Calculated properties

According to GLLB-SC, Ga$_2$In$_4$SSe$_5$ (P3m1, trigonal) (under 6 GPa) has an electron band mass of 0.12 m_e.
According to LDA, GeHfLiRh (F$\bar{4}$3m, cubic) has a Hill-averaged shear modulus G$_H$ of 79.08 GPa, an E$_{Hill}$ of 204.7 GPa, an elastic constant C$_{11}$ of 226.4 GPa, an elastic constant C$_{12}$ of 135.7 GPa and an elastic constant C$_{44}$ of 114.7 GPa.
At the PET-MAD-S 1.6 (machine-learned potential) level, Au$_2$InS$_4$Sc (P222$_1$, orthorhombic) shows a formation energy of -0.8 eV per atom.
At the rMS-RPBEl level, Co$_4$GaMg$_3$ (P4/mmm, tetragonal) (remark: doubtful: it relaxed to a cell whose proportions differ from the given one's by over 8%) shows a mean density of states in a window of roughly ±0.2 eV centred on E$_F$ of 0.460 states/eV per atom, a spin polarisation in the vicinity of the Fermi level of 0.67 % and a maximum local spin moment of 1.463 μ_B.
According to GGA-PBEsol, AlCu$_2$Ti (P4/mmm, tetragonal) has a calculated band gap E$_g$ of 0.0 eV.
At the GGA-PBEsol level, O$_6$TeW (P3, trigonal) shows an electron band mass of 0.67 m_e.
At the GGA-PBEsol level, CoW (Pmma, orthorhombic) shows a mean density of states in a window of roughly ±0.4 eV centred on E$_F$ of 0.903 states/eV per atom.
At the GGA-PBEsol level, Al$_4$Co$_3$Pt (Pmmm, orthorhombic) shows a volume per atom of 12 Å^3/atom.
At the GGA-PBEsol level, Li$_3$S$_3$Sb (R$\bar{3}$, rhombohedral) (+1% biaxial strain parallel to (0001)) shows an electron band mass of 0.79 m_e.
According to WC, Fe$_5$MnNi$_2$ (I4/mmm, tetragonal) has a magnetic moment of 2.1 Bohr magnetons per atom.
At the GGA-PBEsol level, Ir$_7$Ni$_2$Rh (P3m1, trigonal) (+3% [0001] uniaxial strain) shows a volume per atom of 14 Å^3/atom.
At the HSE06 level, Mo3Co3Ag2 (Pmm2) shows a mean density of states in a window of roughly ±0.2 eV centred on E$_F$ of 0.517 states/eV per atom, a spin polarisation in the vicinity of the Fermi level of 5.31 % and a maximum local spin moment of 2.272 μ_B.
At the MACE-MPA-0 (machine-learned potential) level, Al$_2$LaPt$_4$ (I4/mmm, tetragonal) shows a formation energy of -0.9 eV per atom.
According to r2SCAN+D3(BJ), C$_8$H$_{12}$N$_4$ (P$\bar{1}$, triclinic) (+2.4% [001] uniaxial strain) has a calculated band gap E$_g$ of 3.4 eV.
According to r²SCAN, Cu2TiN2 (P-3m1) has a bulk modulus B of 192 GPa.
According to mBJ, In2GaAlO6 (Cm, No. 8) (remark: doubtful) has a directionally averaged hole effective mass (harmonic mean) of 2.422 m_e.
At the r2SCAN+rVV10 level, I$_6$Se$_2$Sn$_5$ (C2/m, monoclinic) (remark: doubtful) shows a directionally averaged hole effective mass (harmonic mean) of 0.928 m_e.
At the r²SCAN level, Fe$_2$O$_6$PbZr (R32, rhombohedral) (fixed PbAl$_2$ZrO$_6$ cell) shows a magnetic moment of 0.9 Bohr magnetons per atom.
At the r²SCAN level, BiNi$_6$Sc (P4/mmm, tetragonal) shows a mean density of states in a window of roughly ±0.2 eV centred on E$_F$ of 0.555 states/eV per atom.
At the TM level, Ge$_2$Mo$_2$Ti (P4/mbm, tetragonal) (remark: doubtful: it includes the strain energy of another functional's geometry) shows a formation energy of -0.3 eV per atom.
At the rev-vdW-DF2 level, C$_6$Ge$_3$Si (R3m, rhombohedral) shows a volume per atom of 11 Å^3/atom.
At the EAM (force field) level, AlMo$_{12}$Ti (P2/m, monoclinic) shows a volume per atom of 16 Å^3/atom.
At the SCAN level, CCo$_2$Sc (P6$_2$22, hexagonal) shows a mean density of states in a window of roughly ±0.4 eV centred on E$_F$ of 0.804 states/eV per atom.
According to LDA, CoFeSb$_2$Ti$_2$ (R3m, rhombohedral) has a magnetic moment of 0.1 Bohr magnetons per atom.